crystal & symmetry & theory & result \\
\hline
orthorhombic AlPS4 (aluminum thiophosphate) & P222 & r²SCAN+rVV10 & mean Bader basin volume (Al) 5.2 Å³; mean Bader basin volume (P) 10.6 Å³; mean Bader basin volume (S) 33.9 Å³ \\
triclinic C20H12Cd3N2O12 & P-1 & r²SCAN+rVV10 & mean Bader basin volume (N) 11.0 Å³; mean Bader basin volume (H) 5.0 Å³; mean Bader basin volume (Cd) 15.0 Å³; mean Bader basin volume (C) 8.2 Å³; mean Bader basin volume (O) 15.3 Å³ \\
tetragonal Cs2PbCuF6 & I4/mmm & r²SCAN+U & mean Bader basin volume (Cs) 32.2 Å³; mean Bader basin volume (Pb) 20.3 Å³; mean Bader basin volume (Cu) 9.2 Å³; mean Bader basin volume (F) 14.8 Å³ \\
AgAl3(BO3)4 & R32 & DFT-r2SCAN & mean Bader basin volume (Ag) 14.5 Å³; mean Bader basin volume (Al) 3.2 Å³; mean Bader basin volume (B) 1.4 Å³; mean Bader basin volume (O) 12.4 Å³ \\